Relaxed structures from a DFT study of an O vacancy near the interface of orthorhombic HfO2(100) on amorphous Al2O3

They can include metastable forms and reference structures, such as a clean host or a free molecule. Learned potentials proposed many of the starting structures, and made any amorphous part.

A periodic cell (Al54Hf50O180, charge -2), relaxed in r2SCAN:
284
Lattice="11.2608 0 0 0.0512 11.2991 0 0 0 24.4026" pbc="T T T"
O 6.09 1.573 0.098
O 3.605 8.133 0.123
O 7.465 8.574 0.13
O 4.487 10.689 0.089
O 1.347 3.38 0.163
O 6.98 3.896 0.191
O 8.832 2.08 0.427
O 10.04 9.983 0.396
O 10.868 6.364 0.473
O 1.805 10.936 0.533
O 4.332 4.302 0.609
Hf 4.147 6.253 1.023
Hf 6.363 11.077 0.972
Hf 1.886 1.646 1.139
Hf 8.82 4.309 1.107
Hf 11.046 8.226 1.243
Hf 1.027 5.051 1.428
Hf 5.499 3.053 1.519
Hf 3.241 9.666 1.466
Hf 9.8 0.593 1.556
Hf 7.631 7.053 1.637
O 3.731 1.694 1.875
O 10.568 3.934 2.026
O 8.123 10.874 1.965
O 5.933 6.093 2.139
O 1.528 8.557 2.052
O 9.386 7.897 2.421
O 0.418 1.125 2.494
O 5.043 10.213 2.482
O 2.748 5.632 2.553
O 6.066 1.22 2.719
O 7.386 3.492 2.653
O 3.843 7.957 2.736
O 1.605 3.38 2.76
O 10.517 10.217 2.852
O 0.326 6.43 2.988
O 7.032 8.6 3.118
O 9.349 1.699 3.231
O 2.627 10.835 3.176
O 4.879 3.875 3.32
Hf 4.31 0.644 3.704
Hf 2.082 7.377 3.739
Hf 8.719 9.633 3.692
Hf 11.073 2.863 3.754
Hf 6.641 5.186 3.867
Hf 9.626 6.299 3.942
Hf 7.512 1.894 4.093
Hf 3.059 4.07 4.094
Hf 5.292 8.629 4.073
Hf 0.785 10.836 4.09
O 3.107 1.993 4.632
O 9.843 4.255 4.591
O 0.92 8.8 4.639
O 5.388 6.584 4.685
O 7.671 11.08 4.65
O 0.119 1.278 5.126
O 2.374 5.816 5.122
O 9.106 8.086 5.079
O 4.648 10.37 5.132
O 6.886 3.557 5.25
O 5.742 1.316 5.353
O 1.238 3.546 5.372
O 8.048 5.777 5.418
O 3.5 8.093 5.374
O 10.303 10.316 5.422
O 11.025 6.522 5.8
O 6.537 8.823 5.848
O 8.768 2.008 5.861
O 4.239 4.269 5.898
O 2.034 11.042 5.867
Hf 10.937 8.547 6.329
Hf 1.917 1.794 6.37
Hf 8.694 4.061 6.408
Hf 4.185 6.344 6.375
Hf 6.459 10.874 6.359
Hf 9.926 0.592 6.705
Hf 5.458 2.879 6.729
Hf 0.933 5.146 6.681
Hf 7.721 7.4 6.686
Hf 3.228 9.656 6.716
O 3.741 1.681 7.29
O 10.522 3.955 7.29
O 6.025 6.215 7.253
O 1.493 8.526 7.288
O 8.256 10.756 7.309
O 0.447 1.11 7.732
O 2.709 5.652 7.709
O 7.239 3.398 7.802
O 9.483 7.92 7.752
O 5.03 10.164 7.798
O 6.115 1.143 8.006
O 1.6 3.365 8.018
O 8.402 5.644 7.987
O 3.876 7.918 7.981
O 10.596 10.154 8.012
O 9.362 1.74 8.5
O 4.882 3.953 8.508
O 0.369 6.251 8.461
O 7.147 8.456 8.476
O 2.679 10.737 8.517
Hf 4.358 0.579 9.004
Hf 11.057 2.849 9.01
Hf 6.584 5.142 8.994
Hf 2.1 7.362 8.97
Hf 8.813 9.674 9.037
Hf 3.063 4.013 9.326
Hf 9.827 6.371 9.325
Hf 0.807 10.773 9.272
Hf 7.554 1.852 9.402
Hf 5.351 8.556 9.373
O 5.326 6.506 9.822
O 3.169 1.961 9.905
O 0.918 8.76 9.912
O 10 4.33 9.979
O 7.677 11.114 9.955
O 2.408 5.729 10.231
O 0.171 1.196 10.298
O 6.926 3.578 10.389
O 9.249 8.095 10.403
O 8.005 5.86 10.528
O 4.711 10.314 10.497
O 3.491 8.047 10.639
O 10.258 10.388 10.604
O 5.699 1.334 10.669
O 1.285 3.469 10.685
O 6.706 8.853 11.021
O 8.821 2.028 11.171
O 4.305 4.242 11.219
O 11.047 6.586 11.191
O 2.079 10.883 11.19
Hf 1.88 1.564 11.481
Hf 8.594 4.157 11.629
Hf 4.078 6.274 11.596
Hf 11.009 8.716 11.621
Hf 6.491 10.829 11.666
Hf 0.803 5.04 11.87
Hf 7.838 7.395 11.936
Hf 9.98 0.618 12.123
Hf 5.353 2.763 12.142
Hf 3.383 9.532 12.084
O 5.882 6.771 12.34
O 10.409 4.088 12.64
O 3.423 1.957 12.702
O 2.355 5.917 12.71
O 8.394 10.635 12.654
O 1.484 8.51 12.773
O 0.417 1.621 12.906
O 7.095 3.416 12.96
O 8.324 5.698 13.081
O 9.645 8.061 13.104
O 11.045 10.314 13.092
O 6.127 0.954 13.16
O 5.193 9.816 13.18
O 3.811 7.705 13.398
O 7.358 8.232 13.811
O 9.412 1.933 13.898
Al 10.948 2.948 13.921
O 1.387 3.856 13.865
Al 5.613 7.751 13.88
O 2.85 10.425 13.875
Al 2.112 7.15 14.021
Al 8.66 9.482 14.033
Al 2.905 2.866 14.134
O 4.425 3.765 14.107
Al 1.184 9.891 14.163
Al 7.909 2.709 14.328
O 0.325 6.341 14.444
Al 7.679 5.705 14.722
Al 10.148 7.326 14.709
Al 6.386 0.34 14.781
O 5.928 6.051 14.79
Al 4.206 9.938 14.968
Al 4.477 5.13 15.176
O 7.771 10.525 15.219
O 2.778 5.804 15.314
O 1.592 8.403 15.274
O 8.107 4.112 15.396
Al 1.006 4.935 15.367
O 10.016 9.018 15.375
O 6.981 1.811 15.465
O 2.342 2.1 15.518
O 5.241 8.497 15.468
O 10.808 3.83 15.569
O 0.77 10.952 15.606
O 8.89 6.588 15.711
O 5.011 0.008 15.768
Al 1.654 0.909 16.49
O 3.236 9.937 16.498
Al 9.378 3.945 16.64
Al 10.992 9.921 16.565
O 4.436 4.843 16.931
Al 2.235 8.623 16.929
Al 8.191 10.268 16.914
Al 6.082 8.123 16.978
Al 7.317 1.982 17.155
O 1.206 5.209 17.188
O 9.066 2.3 17.284
O 7.822 8.603 17.281
O 6.607 6.438 17.416
O 9.788 10.844 17.418
Al 2.946 5.648 17.468
Al 4.35 10.998 17.463
Al 8.542 6.879 17.647
O 7.272 0.292 17.712
O 0.473 1.376 17.745
O 3.129 7.368 17.738
O 2.804 0.673 17.829
O 0.753 9.163 17.799
O 6.429 3.207 17.866
Al 5.923 4.835 17.9
O 8.992 5.068 17.939
O 5.33 9.415 17.902
Al 10.074 1.158 18.244
O 10.333 7.15 18.191
Al 0.256 5.851 18.543
O 5.057 0.352 18.981
Al 1.667 1.099 19.157
O 3.143 5.342 19.291
Al 0.059 8.323 19.287
Al 6.884 0.134 19.431
O 1.244 6.992 19.449
O 8.012 6.842 19.595
Al 4.989 9.225 19.594
O 1.728 2.853 19.725
O 10.87 4.712 19.703
O 5.888 4.945 19.672
O 10.208 2.111 19.774
Al 3.071 7.234 19.766
O 4.996 7.482 19.834
O 3.215 9.191 19.815
O 8.786 0.193 19.936
Al 9.067 5.127 19.865
O 0.555 11.153 19.966
O 9.796 8.882 20.111
O 8.155 3.69 20.233
Al 6.357 6.503 20.239
Al 3.088 3.894 20.264
O 6.409 10.009 20.32
O 6.81 1.641 20.358
O 4.496 2.866 20.415
Al 0.135 3.203 20.399
O 2.783 0.564 20.497
Al 4.467 1.103 20.455
Al 6.329 3.407 20.512
Al 8.605 1.979 20.617
Al 2.063 10.219 20.749
Al 10.232 10.553 20.664
O 0.831 8.91 20.96
Al 8.833 7.691 21.137
O 9.356 5.976 21.435
O 3.036 7.158 21.775
O 2.521 4.297 21.938
O 6.761 6.422 21.924
O 5.018 0.302 21.959
O 7.739 8.833 22.031
O 0.25 2.736 22.101
Al 6.363 10.255 22.099
O 6.492 3.636 22.298
O 8.732 1.993 22.369
O 0.463 6.321 22.396
Al 0.251 8.076 22.387
O 2.778 10.066 22.415
O 10.295 10.53 22.411
O 5.288 8.871 22.513
Al 2.123 5.901 22.642
O 9.793 7.934 22.844
Al 3.599 8.516 22.815
Al 1.811 2.979 22.922
Al 3.662 0.14 23.109
Al 6.564 7.78 23.141
Al 9.991 5.946 23.187
Al 6.722 5.157 23.29
O 2.742 1.595 23.402
Al 10.155 2.417 23.39
Al 8.785 9.528 23.449
Al 7.344 2.41 23.516
O 7.399 10.851 23.457
O 9.946 4.167 23.7
O 0.796 8.845 23.839
Al 0.265 10.609 23.838
O 5.665 6.467 24.026
O 11.096 1.081 24.242
O 8.273 5.957 24.156
O 2.308 5.866 24.376

A periodic cell (Al54Hf50O180, charge -2), relaxed in r2SCAN:
284
Lattice="11.2608 0 0 0.0512 11.2991 0 0 0 24.4026" pbc="T T T"
O 6.173 1.601 0.079
O 7.093 3.973 0.082
O 3.609 8.171 0.112
O 7.534 8.648 0.111
O 4.519 10.719 0.08
O 1.389 3.425 0.151
O 8.589 6.115 0.197
O 4.67 4.487 0.253
O 10.069 10.044 0.385
O 8.896 2.169 0.464
O 11.09 6.481 0.499
O 1.838 10.984 0.523
Hf 6.409 11.1 0.966
Hf 1.906 1.698 1.147
Hf 4.12 6.403 1.059
Hf 8.819 4.306 1.191
Hf 11.061 8.321 1.269
Hf 1.066 5.086 1.424
Hf 5.566 3.051 1.469
Hf 3.26 9.73 1.476
Hf 9.831 0.638 1.56
Hf 7.505 7.188 1.577
O 3.785 1.754 1.787
O 8.162 10.899 1.944
O 10.599 4.059 2.078
O 1.567 8.573 2.069
O 5.847 6.2 2.314
O 9.402 7.847 2.418
O 0.439 1.145 2.489
O 2.784 5.667 2.498
O 5.095 10.255 2.466
O 7.338 3.529 2.606
O 6.11 1.25 2.664
O 1.655 3.408 2.737
O 3.91 8.011 2.711
O 10.545 10.213 2.846
O 0.381 6.404 3.086
O 7.083 8.61 3.062
O 9.371 1.775 3.205
O 4.876 3.756 3.232
O 2.662 10.879 3.152
Hf 4.344 0.705 3.689
Hf 8.767 9.657 3.727
Hf 11.153 2.886 3.769
Hf 2.164 7.388 3.767
Hf 6.365 5.163 3.948
Hf 9.787 6.318 4.014
Hf 7.541 1.925 4.087
Hf 3.119 4.146 4.146
Hf 5.343 8.724 4.103
Hf 0.823 10.824 4.11
O 3.105 1.973 4.601
O 9.932 4.26 4.617
O 0.95 8.792 4.643
O 7.719 11.158 4.603
O 5.943 6.92 4.974
O 9.137 8.059 5.021
O 0.127 1.27 5.116
O 4.65 10.415 5.117
O 2.241 5.841 5.178
O 5.752 1.348 5.315
O 6.848 3.57 5.265
O 8.125 5.753 5.334
O 3.589 8.067 5.308
O 1.262 3.534 5.371
O 10.293 10.305 5.409
O 8.775 2.029 5.848
O 10.981 6.507 5.826
O 6.692 9.039 5.797
O 2.038 11.025 5.862
O 4.101 4.084 6.01
Hf 4.219 6.202 6.161
Hf 1.954 1.792 6.357
Hf 8.707 4.081 6.398
Hf 10.919 8.54 6.358
Hf 6.485 10.958 6.369
Hf 7.535 7.344 6.557
Hf 9.942 0.608 6.704
Hf 0.959 5.135 6.714
Hf 3.248 9.636 6.726
Hf 5.468 2.846 6.789
O 5.981 6.052 7.249
O 3.759 1.608 7.283
O 10.52 3.949 7.302
O 1.503 8.511 7.258
O 8.275 10.817 7.314
O 0.469 1.106 7.723
O 2.76 5.659 7.714
O 9.434 7.921 7.702
O 7.279 3.375 7.821
O 5.054 10.187 7.77
O 6.122 1.15 8.019
O 1.611 3.368 8.009
O 8.378 5.643 7.954
O 3.867 7.99 8.006
O 10.603 10.139 7.992
O 0.372 6.265 8.448
O 7.102 8.412 8.41
O 9.388 1.725 8.5
O 2.684 10.713 8.51
O 4.908 3.876 8.566
Hf 4.356 0.56 9.014
Hf 11.067 2.845 9.01
Hf 6.585 5.115 9.008
Hf 2.137 7.354 8.951
Hf 8.794 9.634 8.987
Hf 3.071 4.025 9.318
Hf 9.807 6.368 9.273
Hf 0.809 10.763 9.264
Hf 7.58 1.841 9.407
Hf 5.341 8.54 9.362
O 5.32 6.49 9.818
O 3.162 1.952 9.891
O 0.936 8.757 9.899
O 7.678 11.095 9.939
O 9.996 4.324 9.967
O 2.401 5.727 10.239
O 0.174 1.183 10.298
O 6.93 3.555 10.412
O 9.25 8.079 10.369
O 8.009 5.848 10.522
O 4.715 10.296 10.497
O 10.257 10.372 10.585
O 5.705 1.317 10.667
O 1.286 3.465 10.674
O 3.495 8.03 10.657
O 6.731 8.845 11.003
O 8.834 2.019 11.168
O 4.306 4.237 11.227
O 11.042 6.581 11.179
O 2.091 10.88 11.187
Hf 1.888 1.562 11.473
Hf 8.604 4.151 11.627
Hf 4.08 6.263 11.604
Hf 11.014 8.7 11.594
Hf 6.502 10.815 11.653
Hf 0.804 5.045 11.854
Hf 7.845 7.387 11.924
Hf 9.995 0.603 12.107
Hf 5.367 2.754 12.128
Hf 3.384 9.522 12.078
O 5.886 6.774 12.338
O 10.417 4.083 12.632
O 8.398 10.635 12.649
O 3.426 1.962 12.697
O 2.354 5.902 12.722
O 1.484 8.501 12.767
O 0.42 1.618 12.899
O 7.101 3.409 12.965
O 8.33 5.692 13.081
O 9.646 8.06 13.088
O 11.049 10.305 13.079
O 6.121 0.939 13.154
O 5.2 9.787 13.18
O 3.808 7.69 13.414
O 7.368 8.222 13.81
O 9.415 1.931 13.901
Al 10.947 2.942 13.916
O 1.382 3.849 13.883
Al 5.616 7.761 13.872
O 2.854 10.415 13.873
Al 2.104 7.145 14.018
Al 8.659 9.481 14.023
Al 2.906 2.867 14.132
O 4.421 3.772 14.115
Al 1.184 9.885 14.149
Al 7.913 2.706 14.335
O 0.318 6.339 14.443
Al 7.673 5.7 14.716
Al 10.137 7.321 14.692
Al 6.381 0.334 14.775
O 5.927 6.053 14.794
Al 4.208 9.925 14.964
Al 4.474 5.135 15.18
O 7.766 10.518 15.217
O 2.762 5.798 15.345
O 1.581 8.4 15.269
O 8.091 4.111 15.408
Al 0.983 4.932 15.372
O 10.005 9.012 15.367
O 6.973 1.806 15.465
O 2.359 2.085 15.515
O 5.248 8.491 15.472
O 10.79 3.83 15.573
O 0.766 10.947 15.598
O 8.893 6.576 15.713
O 5.062 11.295 15.769
Al 1.651 0.902 16.479
O 3.232 9.929 16.494
Al 10.979 9.922 16.552
Al 9.364 3.952 16.651
O 4.435 4.86 16.939
Al 2.219 8.624 16.919
Al 8.182 10.264 16.912
Al 6.091 8.112 16.977
Al 7.301 1.98 17.155
O 1.166 5.22 17.202
O 9.049 2.302 17.283
O 7.827 8.595 17.296
Al 2.921 5.656 17.44
O 6.629 6.431 17.423
O 9.779 10.846 17.415
Al 4.342 10.982 17.458
Al 8.537 6.86 17.63
O 7.261 0.288 17.717
O 0.462 1.383 17.728
O 3.108 7.375 17.742
O 2.794 0.666 17.829
O 0.738 9.164 17.791
O 6.424 3.206 17.885
Al 5.918 4.84 17.911
O 5.333 9.399 17.9
O 8.991 5.065 17.973
Al 10.063 1.166 18.234
O 10.296 7.163 18.222
Al 0.215 5.856 18.564
O 5.044 0.303 18.994
Al 1.644 1.114 19.141
O 3.114 5.353 19.273
Al 0.051 8.339 19.284
Al 6.882 0.122 19.436
O 1.222 7.003 19.456
Al 4.997 9.223 19.591
O 1.681 2.871 19.707
O 5.838 4.935 19.678
O 7.963 6.797 19.715
Al 3.06 7.241 19.739
O 10.175 2.147 19.759
O 10.824 4.765 19.781
O 4.988 7.48 19.848
O 3.217 9.2 19.814
O 8.78 0.206 19.945
O 0.533 11.166 19.945
Al 9.014 5.149 19.958
O 9.791 8.895 20.119
Al 3.058 3.896 20.222
O 6.797 1.633 20.349
O 4.445 2.84 20.325
O 8.093 3.712 20.3
O 6.426 9.994 20.336
Al 4.434 1.088 20.438
Al 0.101 3.228 20.404
Al 6.291 6.456 20.35
O 2.748 0.58 20.489
Al 6.26 3.381 20.495
Al 8.583 1.997 20.617
Al 2.057 10.233 20.734
Al 10.227 10.572 20.656
O 0.827 8.933 20.962
Al 8.884 7.693 21.148
O 9.274 5.982 21.577
O 3.034 7.177 21.777
O 4.995 0.301 21.945
O 2.531 4.307 21.911
O 7.711 8.7 22.027
O 0.237 2.777 22.105
O 6.386 6.246 22.088
Al 6.328 10.261 22.1
O 6.237 3.51 22.299
O 8.738 2.068 22.375
O 0.474 6.342 22.413
Al 0.294 8.1 22.41
O 2.779 10.093 22.403
O 10.279 10.571 22.402
O 5.289 8.865 22.538
Al 2.135 5.906 22.629
Al 3.587 8.547 22.797
Al 1.81 2.998 22.902
O 9.838 7.988 22.867
Al 3.654 0.162 23.117
Al 6.583 7.763 23.139
Al 10.023 6 23.308
O 2.753 1.628 23.383
Al 7.332 2.486 23.437
Al 10.162 2.49 23.417
Al 6.025 4.967 23.419
Al 8.823 9.559 23.422
O 7.425 10.852 23.385
O 9.997 4.231 23.781
O 0.832 8.914 23.837
Al 0.282 10.663 23.823
O 11.118 1.13 24.232
O 2.425 5.846 24.348
O 5.899 6.666 24.357

A periodic cell (Al54Hf50O180, charge +2), relaxed in HSE06:
284
Lattice="11.2608 0 0 0.0512 11.2991 0 0 0 24.4026" pbc="T T T"
O 6.152 1.596 0.047
O 3.617 8.136 0.12
O 7.466 8.65 0.116
O 4.501 10.73 0.089
O 1.348 3.38 0.163
O 4.7 4.485 0.235
O 8.618 5.984 0.399
O 10.05 9.967 0.401
O 9.014 2.095 0.505
O 11.114 6.427 0.513
O 1.824 10.925 0.536
Hf 6.412 11.091 0.914
Hf 1.918 1.626 1.103
Hf 8.854 4.057 1.058
Hf 4.139 6.365 1.054
Hf 11.066 8.261 1.271
Hf 5.59 3.066 1.429
Hf 1.076 5.06 1.413
Hf 9.871 0.533 1.54
Hf 7.515 7.242 1.491
Hf 3.27 9.705 1.456
O 3.781 1.791 1.802
O 8.147 10.88 1.973
O 1.567 8.564 2.078
O 10.524 4.181 2.156
O 6.128 6.046 2.314
O 0.431 1.112 2.478
O 2.821 5.628 2.528
O 9.377 7.632 2.497
O 5.112 10.248 2.467
O 7.367 3.634 2.61
O 6.117 1.304 2.659
O 3.922 7.97 2.694
O 1.581 3.388 2.76
O 10.533 10.128 2.856
O 0.457 6.411 3.111
O 7.096 8.557 3.1
O 2.685 10.897 3.141
O 9.388 1.775 3.173
O 4.793 3.872 3.154
Hf 4.363 0.699 3.679
Hf 8.749 9.625 3.74
Hf 11.09 2.866 3.765
Hf 2.167 7.435 3.778
Hf 7.583 1.859 4.079
Hf 2.998 4.075 4.102
Hf 6.217 5.035 4.082
Hf 5.322 8.72 4.083
Hf 0.829 10.842 4.095
Hf 9.991 6.359 4.191
O 3.192 2.046 4.637
O 7.746 11.113 4.635
O 10.005 4.353 4.674
O 5.374 6.722 4.689
O 0.956 8.815 4.658
O 0.185 1.306 5.098
O 2.441 5.834 5.137
O 9.231 8.106 5.121
O 4.691 10.431 5.116
O 6.974 3.503 5.215
O 8.046 5.84 5.156
O 5.812 1.327 5.328
O 3.532 8.17 5.35
O 1.33 3.557 5.394
O 10.362 10.368 5.421
O 4.567 4.417 5.646
O 8.876 2.068 5.8
O 11.121 6.581 5.833
O 6.638 8.887 5.769
O 2.075 11.066 5.829
Hf 1.95 1.786 6.396
Hf 8.727 4.104 6.379
Hf 4.202 6.435 6.406
Hf 10.987 8.665 6.421
Hf 6.494 10.902 6.387
Hf 9.956 0.639 6.729
Hf 7.758 7.425 6.676
Hf 3.263 9.71 6.748
Hf 5.506 2.871 6.752
Hf 0.995 5.121 6.763
O 6.083 6.258 7.187
O 3.781 1.755 7.282
O 10.547 3.985 7.29
O 1.552 8.583 7.307
O 8.298 10.809 7.302
O 0.477 1.137 7.719
O 7.273 3.424 7.742
O 2.778 5.646 7.689
O 9.524 7.946 7.748
O 5.066 10.2 7.781
O 8.443 5.679 7.885
O 6.136 1.178 8.002
O 1.62 3.402 8.035
O 3.91 7.95 7.96
O 10.629 10.182 8.012
O 4.902 4.004 8.426
O 0.421 6.282 8.444
O 7.174 8.492 8.41
O 9.39 1.773 8.475
O 2.711 10.806 8.491
Hf 4.395 0.599 9.047
Hf 11.077 2.868 9.035
Hf 6.629 5.161 8.965
Hf 2.139 7.384 8.999
Hf 8.833 9.693 9.063
Hf 9.867 6.384 9.337
Hf 0.847 10.789 9.306
Hf 7.598 1.856 9.421
Hf 3.12 4.008 9.367
Hf 5.4 8.562 9.392
O 5.368 6.516 9.781
O 3.198 1.975 9.924
O 0.958 8.781 9.913
O 10.03 4.358 9.967
O 7.695 11.133 9.956
O 2.461 5.742 10.212
O 0.205 1.218 10.277
O 6.997 3.61 10.309
O 9.28 8.109 10.388
O 8.045 5.886 10.479
O 4.738 10.325 10.478
O 3.535 8.053 10.618
O 10.284 10.406 10.602
O 5.729 1.358 10.69
O 1.312 3.49 10.7
O 6.764 8.877 10.97
O 8.852 2.038 11.149
O 4.352 4.24 11.192
O 11.077 6.598 11.157
O 2.102 10.907 11.172
Hf 1.865 1.583 11.505
Hf 8.588 4.159 11.619
Hf 4.091 6.277 11.595
Hf 11.021 8.728 11.632
Hf 6.494 10.835 11.688
Hf 0.793 5.045 11.898
Hf 7.854 7.403 11.932
Hf 3.38 9.524 12.093
Hf 9.964 0.619 12.165
Hf 5.307 2.745 12.215
O 5.89 6.82 12.301
O 10.396 4.098 12.63
O 3.397 1.968 12.735
O 2.376 5.9 12.704
O 8.394 10.642 12.675
O 1.5 8.51 12.755
O 0.392 1.636 12.907
O 7.089 3.39 12.931
O 8.294 5.695 13.049
O 9.652 8.065 13.093
O 5.2 9.786 13.134
O 11.066 10.318 13.085
O 6.099 0.938 13.191
O 3.807 7.697 13.382
O 7.369 8.225 13.806
O 9.382 1.947 13.893
Al 10.916 2.965 13.925
O 1.361 3.859 13.877
Al 5.611 7.774 13.856
O 2.86 10.411 13.876
Al 2.109 7.139 14.014
O 4.409 3.78 14.096
Al 8.645 9.486 14.058
Al 2.88 2.888 14.165
Al 1.189 9.888 14.175
Al 7.875 2.717 14.341
O 0.322 6.34 14.404
Al 7.659 5.735 14.699
Al 10.158 7.34 14.702
Al 6.365 0.348 14.822
O 5.908 6.069 14.753
Al 4.191 9.916 14.989
Al 4.464 5.152 15.166
O 7.753 10.534 15.24
O 2.752 5.796 15.326
O 1.567 8.392 15.26
O 8.043 4.138 15.387
Al 0.968 4.945 15.373
O 9.999 9.031 15.369
O 6.934 1.837 15.495
O 2.348 2.112 15.545
O 5.248 8.499 15.45
O 10.759 3.86 15.555
O 0.772 10.947 15.615
O 8.908 6.573 15.695
O 5.04 11.283 15.788
Al 1.674 0.898 16.491
O 3.211 9.903 16.501
Al 9.327 3.994 16.616
Al 10.972 9.932 16.567
O 4.437 4.859 16.916
Al 2.192 8.6 16.923
Al 8.174 10.274 16.934
Al 6.098 8.113 16.955
Al 7.281 1.992 17.188
O 9.031 2.334 17.23
O 1.154 5.213 17.193
O 7.832 8.597 17.291
Al 2.911 5.63 17.447
O 6.633 6.434 17.388
O 9.774 10.87 17.428
Al 4.324 10.944 17.47
Al 8.532 6.855 17.617
O 0.485 1.385 17.728
O 3.074 7.35 17.747
O 7.27 0.301 17.757
O 2.792 0.637 17.849
O 0.707 9.131 17.793
Al 5.919 4.85 17.883
O 5.32 9.366 17.89
O 6.407 3.191 17.99
O 8.931 5.058 17.963
Al 10.08 1.221 18.129
O 10.279 7.121 18.238
Al 0.208 5.82 18.574
O 5.022 0.213 19.019
Al 1.636 1.071 19.159
O 3.078 5.32 19.27
Al 11.295 8.299 19.289
Al 6.866 0.062 19.467
O 1.197 6.966 19.48
O 5.803 4.955 19.64
Al 4.956 9.213 19.577
O 10.111 2.061 19.727
O 1.638 2.823 19.726
O 7.934 6.766 19.737
Al 3.036 7.217 19.723
O 10.78 4.703 19.755
O 3.181 9.17 19.824
Al 8.975 5.106 19.935
O 4.947 7.471 19.858
O 0.517 11.125 19.973
O 8.681 0.119 20.094
O 9.784 8.836 20.149
O 4.402 2.806 20.238
Al 3.015 3.858 20.207
Al 6.214 3.353 20.322
O 8.064 3.659 20.286
Al 6.252 6.452 20.335
Al 4.419 1.063 20.423
O 6.733 1.595 20.357
Al 0.041 3.158 20.368
O 6.39 9.934 20.357
O 2.735 0.546 20.522
Al 8.527 1.929 20.605
Al 2.026 10.198 20.74
Al 10.194 10.527 20.659
O 0.811 8.89 20.991
Al 8.853 7.634 21.139
O 9.256 5.93 21.587
O 3.021 7.135 21.804
O 2.498 4.25 21.923
O 4.985 0.306 21.961
O 0.184 2.692 22.079
O 6.347 6.248 22.085
O 7.715 8.663 22.055
Al 6.297 10.251 22.093
O 6.101 3.532 22.178
O 8.641 2.029 22.384
O 0.473 6.284 22.442
Al 0.268 8.045 22.414
O 2.739 10.063 22.43
O 10.252 10.475 22.421
Al 2.14 5.856 22.634
O 5.255 8.871 22.557
Al 3.555 8.516 22.79
Al 1.749 2.947 22.886
O 9.818 7.896 22.933
Al 3.627 0.136 23.091
Al 6.525 7.758 23.103
Al 7.106 2.461 23.201
Al 10.058 5.938 23.276
O 2.709 1.591 23.414
Al 10.126 2.382 23.359
Al 6.004 4.951 23.351
Al 8.827 9.521 23.378
O 7.398 10.816 23.4
O 9.998 4.154 23.732
Al 0.282 10.58 23.799
O 0.813 8.838 23.865
O 11.116 1.033 24.193
O 7.092 3.884 24.357
O 2.457 5.808 24.372
O 5.914 6.662 24.372
